OH-terminated amorphous SiO2 (4.1 OH nm⁻²), bis(ethylcyclopentadienyl)ruthenium adsorbed on a full inhibitor layer of benzotriazole (bound by benzotriazole + OH* → C6H4N3* + H2O; 2.1 per nm²), lateral cell area: 1.45 nm²; transition-state theory on optB88-vdW//r2SCAN+rVV10 (remark: not checked against measurements; one patch of a glass that a learned potential made; the slab has a lower form; with estimated vibrations); molecular desorption activation energy from the local Arrhenius slope at 250 °C: 1.23 eV; log10(k_des/s⁻¹) for molecular desorption at 150 °C: 3.6; log10(k_des/s⁻¹) for molecular desorption at 250 °C: 6.4; log10(k_des/s⁻¹) for molecular desorption at 350 °C: 8.3
monoclinic Ca4Hf3O10 in P2_1/c; r2SCAN+rVV10 with PBEsol's Born charges and ε∞ (remark: the Ruddlesden-Popper cell can't hold tilts that may lower it); ε(0) (at 0 K): 21
the reaction CH3CHCH3* → CH3CCH3* + H* on Al-terminated Al3Ti(110); r2SCAN+rVV10//rev-vdW-DF2 (remark: the same calculation in rev-vdW-DF2 missed its lab check); forward activation barrier from the adsorbed reactant: 1.44 eV
cubic InP (indium phosphide) in F-43m, pure shear stress on the (111) plane in the [1-10] direction; DFT-PBEsol (remark: not checked against measurements); critical engineering shear strain at the stress peak: 28 %